Computed values

PBEsol on r2SCAN+rVV10 geometries gives a free-standing (-111) film of 6 cation layers cut from monoclinic (P21/c) HfO2 (bare, doped with 2 Al for Hf and 1 O vacancy per 44 Å² cell, dopants in the outermost cation layer) (remark: not checked against measurements) an E_sol (α-Al2O3 and m-HfO₂ references) of 0.862 eV per Al and a change in vacuum-level offset upon doping (face nearer the dopants minus far face) of 0.16 eV.

r2SCAN molecular dynamics gives the recoil ejection of Cl from the surface of (0001)-oriented ruthenium with 4.0 × 10¹⁴ chlorine atoms/cm² added to its bare surface (kick along the outward normal to the Cl atom, which has 3 Cl-Ru bonds to the surface and is outermost, 0.76 nm² cell at 0 K, one trajectory after a recoil of 4.087 eV) a magnetization integrated over the atomic spheres of the Cl at 12.94 fs of 0.00 μ_B, a magnetization integrated over the atomic spheres of the Cl at 24.23 fs of 0.00 μ_B, a magnetization integrated over the atomic spheres of the Cl at 40.61 fs of 0.00 μ_B, a magnetization integrated over the atomic spheres of the Cl at 61.39 fs of 0.00 μ_B and a magnetization integrated over the atomic spheres of the Cl at 82.69 fs of 0.34 μ_B.

ωB97X-D3(BJ) predicts that gaseous InO2⁻ (singlet, anion of: indium dioxide) has an In Hirshfeld charge of 0.40 e and a Hirshfeld charge on each O atom of -0.70 e.

ωB97M-V without VV10//ωB97X-D3(BJ) predicts that gaseous Hf(OH)4 (name: tetrahydroxohafnium) (remark: not checked against measurements) has an electronic contribution to the mean static polarizability of 8.18 Å³.

r2SCAN+rVV10 predicts that a C atom (in CH3; bonded to 3 H, and to Al of the surface) of reacted ZnMe2 (split into CH3Zn (on O) and CH3 (on Al)) on bare α-Al2O3(0001) (coverage 0.73 per nm²) (remark: other products may be lower) has a min. C-H bond distance of 1.09 Å, a maximum bond distance r_max(C–H) of 1.10 Å, a r(C_ads–Al_surf) of 1.96 Å and a height along the surface normal, measured from the adsorbate-free slab's topmost heavy atom of 2.5 Å.

r2SCAN+rVV10 gives the reaction Si-O + H2O → Si-OH + H-O of one molecule with one Si-O bond in fluorinated silicate glass (SiOF) containing 7 at.% F (Si₃₆F₈O₆₈ cell) (at one 1.63 Å bond picked for a low transition state and for a low product, with the attacked Si bonded to 4 O, and the leaving O to 2 Si at an angle of 123° to the bond, at the transition state) (remark: the glass is a bond-switching model) an imaginary wavenumber ν̃‡ with the spectator glass atoms fixed of 657 cm^-1, a d(Si–O) between the attacked and leaving atoms of 2.06 Å, an internuclear distance r between the attacked silicon and the oxygen of the attacking molecule of 1.76 Å, a separation between the incoming molecule's O and the transferred H of 1.12 Å and an O(leaving)–H(transferred) distance of 1.31 Å.

harmonic transition-state theory on rev-vdW-DF2 gives C6* chain scission to 2 CCC* over Si-terminated NbSi₂(101̄2) (chain-C6: a chain of bare carbon atoms) (remark: this method missed its lab check on barriers; the surface itself rearranges) a log10(k_1/s⁻¹), forward step, T = 200 °C of -3.0, a log10(k_1/s⁻¹), forward step, T = 300 °C of 0.1, a log10(k_1/s⁻¹), forward step, T = 400 °C of 2.2 and a log10 of the backward rate constant in site⁻¹ s⁻¹ at 300 °C and unit coverages of -4.7.

r2SCAN+rVV10 with PBEsol's Born charges and ε∞ predicts that a (111) superlattice of perovskite SrTiO3 and CaZrO3 (3 and 1 cation planes in turn, stress-free, space group R3, pseudocubic axes a ≤ b ≤ c, single domain at 0 K and fixed strain) (remark: this method missed its lab check; the cell is polar, so this may be a frozen ferroelectric's response; omits the quantum motion that keeps real SrTiO3 non-polar) has an ε_r (E ⊥ layers, between ±1 MV/cm) of 69.2, a polarization induced by 1 MV/cm (normal to the layers, in the stiffer sense) of 5.15 μC/cm², an energy density stored at 1 MV/cm (normal to the layers, in the stiffer sense) of 2.48 J/cm³, a polarization induced by 1 MV/cm (normal to the layers, in the softer sense) of 6.93 μC/cm² and an energy density stored at 1 MV/cm (normal to the layers, in the softer sense) of 3.67 J/cm³.

r2SCAN+rVV10 gives the removal of one surface atom as IrF(g) on iridium (111) surface, bare before adsorption, with 7.9 × 10¹⁴ F atoms/cm² adsorbed (0.76 nm² cell) (remark: not checked against measurements; an upper bound) a lowest removal energy found among the sites, with any ligands supplied by the surface of 7.63 eV.

DFT (PBEsol) gives S randomly substituted for C in TaC in Fm3̄m, no. 225 (12.0 per 100 lattice sites, or 24% of the C sites) a typical nearest-neighbour S–S separation of 3.00 Å, a typical separation of S from its nearest C neighbour of 3.12 Å, a typical separation of S from its nearest Ta neighbour of 2.40 Å, a typical nearest-neighbour C–C separation of 3.14 Å, a typical separation of C from its nearest Ta neighbour of 2.12 Å and a typical nearest-neighbour Ta–Ta separation of 2.92 Å.

PBEsol on HSE06 geometries gives the model's 26 O atoms bonded to one Hf, one Si and one Zr in the amorphous SiO2 in a stack of orthorhombic Hf0.5Zr0.5O2(100) on amorphous SiO2 (remark: atoms' shifts narrowly missed their lab check; one small model of the interface; the alloy is an ordered stand-in; includes this model's interface dipole) a mean initial-state O 1s binding-energy shift (relative to the mean line inside the orthorhombic Hf0.5Zr0.5O2) of 0.01 eV, a lowest initial-state O 1s binding-energy shift (relative to the mean line inside the orthorhombic Hf0.5Zr0.5O2) of -0.66 eV and a highest initial-state O 1s binding-energy shift (relative to the mean line inside the orthorhombic Hf0.5Zr0.5O2) of 0.57 eV.

scalar-relativistic CCSD(T) predicts that a single gas-phase pair of neutral He and Ar atoms (lowest electronic state found, relative to the separate atoms) (remark: the same calculation in r2SCAN missed its lab check on noble gases' repulsion below 80 eV) has a two-body interaction energy at 1.2 Å separation of 10.86 eV, a two-body interaction energy at 1.3 Å separation of 7.833 eV, a two-body interaction energy at 1.4 Å separation of 5.580 eV, a two-body interaction energy at 1.5 Å separation of 3.935 eV, a two-body interaction energy at 1.6 Å separation of 2.751 eV and a two-body interaction energy at 1.8 Å separation of 1.314 eV.